Calculated properties

[r2SCAN+rVV10] C15H16N2OS (space group No. 4): occupation n_2p per C atom = 2.8, occupied C 2p band center relative to the valence band maximum = -4.79 eV, occupation n_1s per H atom = 0.7, occupied H 1s band center relative to the valence band maximum = -5.26 eV, occupation n_2p per O atom = 4.6, occupied O 2p band center relative to the valence band maximum = -3.84 eV